a-HfO2 with OH coverage of 6.7 nm⁻², C atom (bonded to 2 C and N) of intact adsorbed aniline, areal coverage of 0.84 per square nanometer by r2SCAN ΔSCF on r2SCAN+rVV10 geometries (remark: its lab check passed, but had no case like this; one small patch, and a learned potential made the glass) => C 1s core-electron binding energy (CEBE) from the adsorbate-free substrate's vacuum level on a scale anchored to one measured line 290.55 eV
gaseous ScBr, name: scandium monobromide by binary-encounter-Bethe (BEB) theory on Hartree-Fock orbitals with an ωB97M-V threshold (remark: not checked against measurements; Hartree-Fock's electronic state may differ from DFT's; a ground state's spin is unsure) => k_ion (Maxwellian electrons, k_BT = 2 eV) 1.6e-15 m³/s, k_ion (Maxwellian electrons, k_BT = 3 eV) 7.2e-15 m³/s, k_ion (Maxwellian electrons, k_BT = 5 eV) 2.9e-14 m³/s, k_ion (Maxwellian electrons, k_BT = 10 eV) 9.9e-14 m³/s
a-InGaZnO (In:Ga:Zn = 5:1:6), O atom (neighbours Zn at 1.91 Å (which has 3 O), Ga at 2.00 Å (5 O), In at 2.20 Å (7 O), In at 2.55 Å (5 O); 2.71 Å from the defect) at an O vacancy holding one H (charge -1; as H on metal; the missing O was bonded to 3 In; nearest metals In at 1.9 Å, In at 2.2 Å, In at 2.4 Å, In at 2.5 Å and Ga at 3.6 Å) by LAK ΔSCF on r2SCAN geometries (remark: not checked against measurements; a learned potential made the glass; it may ionize in a larger cell; metals trap two of the electrons, and in HSE06 such forms are almost never as stable as charge +1; includes a lasting rearrangement of the glass; without the cell's charged background, about 0.2 eV higher per unit of positive charge) => O 1s core-level shift (CLS) from the mean O binding energy in the pristine film 0.06 eV
an adlayer of atomic O on Rh(111), 1.01 nm² cell by harmonic free energies on optB88-vdW//rev-vdW-DF2 (remark: rough, and ignores reactions) => θ_eq(200 °C, 10 Pa O2) 13.9 per nm², θ_eq(300 °C, 10 Pa O2) 9.9 per nm², θ_eq(400 °C, 10 Pa O2) 9.9 per nm²
Si(100)-(2×1) surface with every surface dimer terminated by one F per atom, etch step (*Si)SiF3 + *Ge-F → *Si + *Ge + SiF4(g) (SiF4 leaving, with a neighbour's F; once the site has reacted with 2 F2; Ge in place of one of the site's Si neighbours), 1.18 nm² supercell by r2SCAN+rVV10 (remark: not checked against measurements) => reaction energy excluding product desorption -0.31 eV
zeta-niobium pentoxide, Ca substitutional on Nb by r2SCAN with HSE06 band edges (remark: a further charge may be stable) => q_max (stable charge states) -1 e, minimum stable charge state -3 e
orthorhombic platinum silicide (#62), unsupported (100) film with a thickness of 0.84 nm, made, 12 atomic layers thick, terminated on each side by Si 0.96 Å above the next Pt plane before relaxation, current in the [001] direction at 300 K by r2SCAN meta-GGA (remark: not checked against measurements) => Sharvin conductance per unit width 3.81 G₀/nm, ballistic conductance per unit cross-sectional area 0.350 ×10¹⁵ S/m², bulk-normalized ballistic conductance per area 0.895, electrical conductivity normalized to the bulk value for the same constant relaxation time 0.629
gaseous MoOClBr⁻, anion of: bromochlorooxomolybdenum by ωB97M-V//ωB97X-D3(BJ) => 2S+1 (ground state) 2
GaN(0001) with 0.75 ML OH and 0.25 ML H2O on the top-layer Ga atoms, band of the Ga-O stretch of OH2 bonded to Ga (mixed with the torsion of OH bonded to Ga; 3 modes per cell), 1.0 nm² surface cell by GGA-PBEsol (remark: not checked against measurements; the slab has an unscreened polarization field) => IR band intensity per simulation cell (electric field along the surface normal) 3.3 km/mol
H at an interstitial site in amorphous Ga-Zn oxide (Ga:Zn = 1:5 at. ratio) by DD-PBE0 (remark: a learned potential made the glass; not checked against measurements; some of its traps are shallow in r2SCAN, and may ionise in a larger cell) => between-site standard deviation of E_OH − E_hydride (charge state -1, OH adjacent to two trapped electrons) 0.26 eV
amorphous oxide of In and Ga in the atomic ratio 3:1, O atom (bonded to 1 In and 2 Ga at 1.81 to 2.10 Å), quenched, defect-free, sample ID 2 by LAK on r2SCAN geometries (remark: such values missed their lab check; a learned potential made the glass) => C_Q (e²qQ/h) of ¹⁷O 4.42 MHz
product complex for the gas-phase silylation reaction RuCl2(CO)3 + Si2H6 → Ru(SiH3)Cl(CO)3 + SiH3Cl, in the singlet electronic state by ωB97X-D3(BJ) => length of the Ru–Cl bond that is cleaved in the reaction 3.85 angstrom, Mayer bond order of the Ru–Cl bond broken in the reaction 0.00, internuclear distance R(Si-Si) of the bond that undergoes scission 5.17 angstrom, breaking Si–Si bond order from Mayer analysis 0.03, d(Ru–Si) for the bond formed by the reaction 2.39 angstrom, Ru-Si MBO (bond formed on reaction) 0.84
orthorhombic AuTlSb (#33), crystal structure from r2SCAN, cell edges c, a, b in order of increasing length by HSE06 hybrid DFT (remark: without dispersion, so weakly bound layers or chains may lie too far apart) => v_F (Fermi-surface average) 5.90 ×10⁵ m/s
Ta_Co defect 3.0 Å beneath the Co/Si-terminated (100) surface of CoSi by rev-vdW-DF2 (remark: this method missed its lab check on pure metals; the clean slab may be magnetic) => Ta-on-Co substitutional formation energy E_form with chemical potentials from the elemental solids (Co ferromagnetic) 2.06 eV
orthorhombic YPtAl (#62), at the r2SCAN equilibrium geometry, lattice constants ordered b < a < c by LAK => (ρ₀λ)_a, constant mean free path 17.4 ×10⁻¹⁶ Ω m², (ρ₀λ)_b, constant mean free path 16.7 ×10⁻¹⁶ Ω m², c-axis ρ₀λ figure of merit in the constant-mean-free-path approximation 24.8 ×10⁻¹⁶ Ω m², ρ×λ figure of merit (constant mean free path, from the isotropic average of the conductivity tensor) 19.0 ×10⁻¹⁶ Ω m²
a-InGaZnO (In:Ga:Zn = 1:3:6), O atom (bonded to 1 Ga and 3 Zn; 2.96 Å from the defect) at an O vacancy holding one H (charge -1; as H on metal; the missing O was bonded to 1 In, 1 Ga and 1 Zn; nearest metals Ga at 2.1 Å, Zn at 2.3 Å, Zn at 3.1 Å, In at 3.4 Å and Zn at 3.5 Å) by HSE06 on r2SCAN geometries (remark: such values missed their lab check; a learned potential made the glass; it may ionize in a larger cell; metals trap two of the electrons, and in HSE06 such forms are almost never as stable as charge +1) => C_Q (e²qQ/h) of ¹⁷O -1.59 MHz
an SnS-type monolayer of SnTe, at +4% strain along the armchair axis with the other axis held, relaxed from a polar start by r2SCAN+rVV10 (remark: not checked against measurements) => valence band maximum relative to the vacuum above (at 0.80 of the way from Γ to X) -4.407 eV, E_CBM(0.80 Γ→Y) − E_vac (top side) -3.324 eV
reaction SiBr4(g) + Si2H6(g) → SiH3SiBr3(g) + SiH3Br(g) by ωB97M-V//ωB97X-D3(BJ) => quantum tunnelling correction factor at 100 °C from the Eckart model for the highest transition state 1, quantum tunnelling correction factor at 200 °C from the Eckart model for the highest transition state 1, quantum tunnelling correction factor at 300 °C from the Eckart model for the highest transition state 1, quantum tunnelling correction factor at 400 °C from the Eckart model for the highest transition state 1
a-SiO2 surface at a coverage of 4.1 OH/nm², band of the antisymmetric Si-O stretch of O bonded to two Si (one mode per cell) at the reacting site after the step O-SiHCl2* + H2O → O-SiHCl(OH)* + HCl (earlier: SiHCl3 binds at O-H and loses Cl as HCl), 1.5 nm² surface cell by GGA-PBEsol (remark: one small patch, and a learned potential made the glass; the product may have lower forms) => mean internuclear distance r of the bonds taking part in the stretch 1.629 angstrom
polar orthorhombic (Pca21) Hf0.5Zr0.5O2 with Ti on 6.25% of the cation sites, (111) film at -3% biaxial strain, one quasi-random Hf15Zr15Ti2O64 cell by DFT-LDA (remark: not checked against measurements) => lattice parameter a 5.116 angstrom, b-axis lattice parameter 4.926 angstrom, lattice constant c 4.949 angstrom
α-silicon nitride, Ir substitutional on Si, substitutional on Wyckoff letter c (multiplicity 6), nitrogen coordination number 4, mean neighbour distance 1.74 Å by HSE06 hybrid DFT => q_max (stable charge states) 1 e, minimum stable charge state -5 e
BH2N(C(CH3)(NCH3))(CH3)(ad) on the copper (111) crystal face by optB88-vdW//rev-vdW-DF2 (remark: the same calculation in rev-vdW-DF2 missed its lab check) => chemisorption or physisorption energy (negative if bound) -1.20 eV, formation energy ΔE_f with respect to gaseous BH3, NH3, CH4 and H2 1.89 eV
gas-phase dissociative ionization e⁻ + Ti(OiPr)3 → Ti(OiPr)2⁺ + OiPr + 2 e⁻ by PBE0-D3(BJ)//ωB97X-D3(BJ) (remark: not checked against measurements) => 0 K thermochemical limit for the reaction 10.70 eV
gas-phase dissociative ionization e⁻ + RuCp(allyl)(CO) → RuCp(CO)⁺ + allyl + 2 e⁻ by B2GP-PLYP-D3(BJ)//ωB97X-D3(BJ) (remark: not checked against measurements) => 0 K thermochemical limit for the reaction 10.33 eV
amorphous Al2O3 with 7.2×10¹⁴ OH/cm², reaction O-H* + MoO2Cl2 → O-MoO2Cl* + HCl at a full inhibitor layer of butylamine (bound by BuNH2 + OH* → C4H10N* + H2O; 3.6 per nm²), less one molecule per cell,, surface cell area 1.11 nm² by ωB97M-V//r2SCAN+rVV10 (remark: not checked against measurements; one patch of a glass that a learned potential made; the slab has a lower form) => ΔE, separated reactants → adsorbed products -1.06 eV
zincblende aluminum phosphide, Ti substitutional on Al, charge +1, defect conc. 1E20 cm-3, w/o free-carrier scattering by HSE06 (partly with r2SCAN force constants) + T-matrix and Boltzmann transport (remark: the same calculation in r2SCAN missed its lab check on dopants that give free carriers; the defect's scattering is probably a little low) => average phonon-defect scattering rate at 1 THz 0.17 ns⁻¹, average phonon-defect scattering rate at 1.5 THz 0.99 ns⁻¹, average phonon-defect scattering rate at 2 THz 3.7 ns⁻¹, average phonon-defect scattering rate at 3 THz 51 ns⁻¹, average phonon-defect scattering rate at 4 THz 93 ns⁻¹, average phonon-defect scattering rate at 6 THz 63 ns⁻¹
Hf(OMe)4 adsorbed on bare RuO2(110), molecular adsorption, coverage 0.85 nm⁻² by vdW-DF2 => d_min(Hf_ads-O_surf) 2.32 angstrom
clean TiC(100) surface, reaction HfCl4 → HfCl3* + Cl* at a full inhibitor layer of butanethiol (bound by BuSH → C4H9S* + H*; 2.5 per nm²), less one molecule per cell,, 1.21 nm² surface unit cell, gas-phase pressure of 10 Pa by transition-state theory on optB88-vdW//r2SCAN+rVV10 (remark: not checked against measurements; the product can fall back, so it assumes a further step that takes 1 s; with estimated vibrations) => log10(net TOF / s⁻¹) at 150 °C, without competing reactions -12.5, log10(net TOF / s⁻¹) at 250 °C, without competing reactions -9.9, log10(net TOF / s⁻¹) at 350 °C, without competing reactions -8.2
hydroxylated m-ZrO2(-111) with 4.5 bridging OH/nm², reaction O-H* + MoCl5 → O-MoCl4* + HCl at a full inhibitor layer of butanethiol (bound by BuSH + OH* → C4H9S* + H2O; 3.0 per nm²), 1.33 nm² surface unit cell, gas-phase pressure of 10 Pa by transition-state theory on rev-vdW-DF2//r2SCAN+rVV10 (remark: not checked against measurements; from a constrained structure, not a true saddle; with estimated vibrations) => log10[k(400 °C)/s⁻¹] for the adsorbed precursor state reacting 0.3
TiBr4(ads) + AlCl2(ads) → AlBrCl2(ads) + TiBr3(ads) on Al-terminated γ-TiAl(110) by harmonic transition-state theory on optB88-vdW//rev-vdW-DF2 (remark: the same calculation in rev-vdW-DF2 missed its lab check on barriers) => log₁₀(k_1/s⁻¹), forward step, per site with θ = 1 for each adsorbed reactant, T = 200 °C 8.6, log₁₀(k_1/s⁻¹), forward step, per site with θ = 1 for each adsorbed reactant, T = 300 °C 9.2, log₁₀(k_1/s⁻¹), forward step, per site with θ = 1 for each adsorbed reactant, T = 400 °C 9.7, lg(k_rev/s⁻¹) at 300 °C, site-normalised, unit coverages 10.4
gas-phase reaction HfCpCl3 + Si(NH2)4 → Hf(NHSi(NH2)3)CpCl2 + HCl, second reactant: a molecular model of an amino group; surface modeled: silicon nitride by r2SCAN-D4//ωB97X-D3(BJ) (remark: not checked against measurements; the saddle lies below the separated products; another of the model's groups binds in the highest saddle, which may lie too low) => Δ‡H at 298 K (singlet PES, referenced to separated reactants) -7.2 kJ mol⁻¹
gas-phase DEA reaction TiCl2(OH) + e⁻ → TiCl(OH) + Cl⁻ by r2SCAN-D4//ωB97X-D3(BJ) (remark: not checked against measurements) => 0 K thermochemical limit for the reaction 1.28 eV